ilmenite NiTiO3 (R-3), Hf substituting for Ni, 1 in 8 | r2SCAN+rVV10 (remark: not the ground state) | total magnetic moment per cell 12 Bohr magnetons | largest atomic spin magnetic moment 1.600 Bohr magnetons
Ga5AlP6 (Pmm2), neutral P vacancy (site 3 of 4), 24-atom cell | r²SCAN (remark: doubtful: the moment doesn't fit the electron count, so bands are partly filled on this k-mesh) | total magnetic moment per cell 0.889 Bohr magnetons | largest atomic spin magnetic moment 0.105 Bohr magnetons
rhombohedral MgV2ZrO6 (R3), Ti on the vanadium site (site 1 of 2), 1/8 substitution | r2SCAN+D3(BJ)-ATM | total magnetic moment per cell 15 Bohr magnetons | largest atomic spin magnetic moment 1.905 Bohr magnetons
orthorhombic AsS (P212121), neutral As self-interstitial, cell size N_atoms = 32 | rVV10 | total magnetic moment per cell 1 Bohr magnetons | largest atomic spin magnetic moment 0.239 Bohr magnetons
Ca3BSbO3 (P63/mmc), P substituting for O, 1 in 18 | r²SCAN | total magnetic moment per cell 1 Bohr magnetons | largest atomic spin magnetic moment 0.152 Bohr magnetons
rhombohedral Cd2Zn5S7 (R3m), neutral missing Cd atom (site 1 of 2), cell size N_atoms = 42 | optPBE-vdW (remark: doubtful: the moment doesn't fit the electron count, so bands are partly filled on this k-mesh) | total magnetic moment per cell 0.743 Bohr magnetons | largest atomic spin magnetic moment 0.082 Bohr magnetons
chalcopyrite CdGeAs2 (I-42d), W substituting for Ge, 1 in 8 | MS1 (remark: doubtful: the moment doesn't fit the electron count, so bands are partly filled on this k-mesh) | total magnetic moment per cell 1.521 Bohr magnetons | largest atomic spin magnetic moment 0.889 Bohr magnetons
CsVF3 (Pm-3m), neutral F interstitial, 30-atom cell | r2SCAN+rVV10 (remark: doubtful) | total magnetic moment per cell 0.001 Bohr magnetons | largest atomic spin magnetic moment 2.442 Bohr magnetons
LiCu3TiTe4 (P-43m), Mn substituting for Li, 1 in 4 | GGA-PBEsol | total magnetic moment per cell 4 Bohr magnetons | largest atomic spin magnetic moment 3.577 Bohr magnetons
BaCaMnTe3 (Cmcm), neutral Mn-on-Te antisite (6-fold site), 36-atom cell | DFT-LDA (remark: not the ground state) | total magnetic moment per cell 33 Bohr magnetons | largest atomic spin magnetic moment 4.313 Bohr magnetons
Mg2GeSiO6 (P21/c), neutral Ge vacancy, 40-atom cell | r2SCAN+D3(BJ) | total magnetic moment per cell 4 Bohr magnetons | largest atomic spin magnetic moment 0.535 Bohr magnetons
Ga3Al2As4Sb (Cm), neutral Al vacancy (site 1 of 2), 30-atom cell | r²SCAN (remark: doubtful: the moment doesn't fit the electron count, so bands are partly filled on this k-mesh) | total magnetic moment per cell 1.239 Bohr magnetons | largest atomic spin magnetic moment 0.261 Bohr magnetons
ZnTe (F-43m), Rh substituting for Zn, 1 in 16 | r²SCAN | total magnetic moment per cell 3 Bohr magnetons | largest atomic spin magnetic moment 1.556 Bohr magnetons
SrCaI4 (P2/m), Te substituting for I (next to 1 Ca and 2 Sr), 1 in 16 | rVV10 | total magnetic moment per cell 1 Bohr magnetons | largest atomic spin magnetic moment 0.536 Bohr magnetons
monoclinic BeZn6S4Te3 (Cm), Cu on the Zn site (site 3 of 6), 1/12 substitution | r2SCAN+D4 (remark: doubtful) | total magnetic moment per cell 0.250 Bohr magnetons | largest atomic spin magnetic moment 0.073 Bohr magnetons
cubic Ba2UCoO6 (Fm-3m), Nb on the U site, 1/4 substitution | GGA-PBEsol | total magnetic moment per cell 13 Bohr magnetons | largest atomic spin magnetic moment 2.531 Bohr magnetons
ullmannite-type IrSbSe, Fe on the Ir site, 1/8 substitution | r²SCAN | total magnetic moment per cell 1 Bohr magnetons | largest atomic spin magnetic moment 1.541 Bohr magnetons
orthorhombic Hf2N2Se (Immm), P on the Se site, 1/5 substitution | r2SCAN+D3(BJ) | total magnetic moment per cell 1 Bohr magnetons | largest atomic spin magnetic moment 0.536 Bohr magnetons
tetragonal ordered Mo0.5W0.5O3 (P4mm), neutral F interstitial, cell size N_atoms = 32 | SCAN | total magnetic moment per cell 1 Bohr magnetons | largest atomic spin magnetic moment 0.664 Bohr magnetons
cubic FePt6Cu (Fm-3m), neutral antisite Fe on the Cu sublattice, cell size N_atoms = 32 | HSE (remark: not the ground state; doubtful) | total magnetic moment per cell 27.68 Bohr magnetons
kusachiite (Bi2CuO4), Zn on the Bi site, 1/8 substitution | r²SCAN (remark: not the ground state) | total magnetic moment per cell 3 Bohr magnetons | largest atomic spin magnetic moment 0.623 Bohr magnetons
monoclinic Ca2Ta2O7 (C2/m), Zr on the Ta site, 1/6 substitution | r²SCAN | total magnetic moment per cell 1 Bohr magnetons | largest atomic spin magnetic moment 0.406 Bohr magnetons
orthorhombic LaScO3, Cd on the Sc site, 1/8 substitution | r²SCAN | total magnetic moment per cell 1 Bohr magnetons | largest atomic spin magnetic moment 0.167 Bohr magnetons
monoclinic Na2BiInSe4 (P2/m), neutral missing Na atom (site 2 of 2), cell size N_atoms = 32 | r²SCAN (remark: doubtful: the moment doesn't fit the electron count, so bands are partly filled on this k-mesh) | total magnetic moment per cell 0.560 Bohr magnetons | largest atomic spin magnetic moment 0.045 Bohr magnetons